First-principles data

At the DFT-r2SCAN level, hexagonal SnV₃C₂ (space group #194) shows a d ln μ/d ln V of the magnetic moment μ of 3.16 and a bulk modulus B of 189 GPa. At the DFT-r2SCAN level, tetragonal In₂ZnCo₃ (space group #123) shows a d ln μ/d ln V of the magnetic moment μ of 1.97 and a bulk modulus B of 113 GPa. At the DFT-r2SCAN level, Ba2AgRuO6 (space group Pmmn) shows a d ln μ/d ln V of the magnetic moment μ of -2.77 and a bulk modulus B of 101 GPa. According to DFT-r2SCAN, Y5CuIn4 (space group P4/mmm) has a d ln μ/d ln V of the magnetic moment μ of -0.06 and a bulk modulus B of 63.2 GPa. According to DFT-r2SCAN, orthorhombic RhMn₂ (space group #63) has a d ln μ/d ln V of the magnetic moment μ of 0.65 and a bulk modulus B of 133 GPa. At the DFT-r2SCAN level, tetragonal Sn₆Fe₄Mg (space group #121) shows a d ln μ/d ln V of the magnetic moment μ of 1.46 and a bulk modulus B of 71.1 GPa. According to DFT-r2SCAN, tetragonal Ir₃RhLa₂Sb₄ (space group #115) has a d ln μ/d ln V of the magnetic moment μ of 2.39 and a bulk modulus B of 135 GPa. At the DFT-r2SCAN level, tetragonal ZnCa₄Sr₃ (space group #123) shows a d ln μ/d ln V of the magnetic moment μ of -0.57 and a bulk modulus B of 17.1 GPa. According to DFT-r2SCAN, rhombohedral Co₁₂Mn₅Y₂ (space group #166) has a d ln μ/d ln V of the magnetic moment μ of 0.53 and a bulk modulus B of 136 GPa. At the DFT-r2SCAN level, Fe4Co (space group C2/m) shows a d ln μ/d ln V of the magnetic moment μ of 0.48 and a bulk modulus B of 190 GPa. According to DFT-r2SCAN, rhombohedral Ni₃Sr (space group #166) has a d ln μ/d ln V of the magnetic moment μ of 8.82 and a bulk modulus B of 71.3 GPa. At the DFT-r2SCAN level, orthorhombic ZrSc₂P (space group #63) shows a d ln μ/d ln V of the magnetic moment μ of 1.04 and a bulk modulus B of 95.3 GPa. At the DFT-r2SCAN level, tetragonal IrFe₃ (space group #123) shows a d ln μ/d ln V of the magnetic moment μ of 0.41 and a bulk modulus B of 217 GPa. According to DFT-r2SCAN, tetragonal Pt₂FeHf (space group #123) has a d ln μ/d ln V of the magnetic moment μ of 0.93 and a bulk modulus B of 204 GPa. According to r2SCAN+rVV10, tetragonal Bi₅La₈Sb (space group #82) has a d ln μ/d ln V of the magnetic moment μ of 4.22 and a bulk modulus B of 51.9 GPa. At the r2SCAN+U level, NbV2O7 (space group Pa-3) shows a d ln μ/d ln V of the magnetic moment μ of 0.55 and a bulk modulus B of 87.1 GPa. According to DFT-r2SCAN, tetragonal Co₅Zr₄Hf (space group #123) has a d ln μ/d ln V of the magnetic moment μ of 1.66 and a bulk modulus B of 136 GPa. At the r2SCAN+U level, cubic SnFeBa₂O₆ (space group #225) shows a d ln μ/d ln V of the magnetic moment μ of 0.26 and a bulk modulus B of 147 GPa. According to DFT-r2SCAN, monoclinic Fe₇Zr₂ (space group #12) has a d ln μ/d ln V of the magnetic moment μ of 0.93 and a bulk modulus B of 142 GPa. According to DFT-r2SCAN, orthorhombic Ir₅FeNb₂ (space group #38) has a d ln μ/d ln V of the magnetic moment μ of 1.13 and a bulk modulus B of 294 GPa. At the DFT-r2SCAN level, rhombohedral Ni₃La (space group #166) shows a d ln μ/d ln V of the magnetic moment μ of 12.3 and a bulk modulus B of 120 GPa. At the DFT-r2SCAN level, tetragonal MnScSb₂ (space group #129) shows a d ln μ/d ln V of the magnetic moment μ of 0.42 and a bulk modulus B of 66.2 GPa. At the DFT-r2SCAN level, tetragonal Cr₄MoW₅ (space group #123) shows a d ln μ/d ln V of the magnetic moment μ of 20.5 and a bulk modulus B of 292 GPa. At the DFT-r2SCAN level, tetragonal Ga₈Fe₄Y (space group #139) shows a d ln μ/d ln V of the magnetic moment μ of 1.23 and a bulk modulus B of 105 GPa.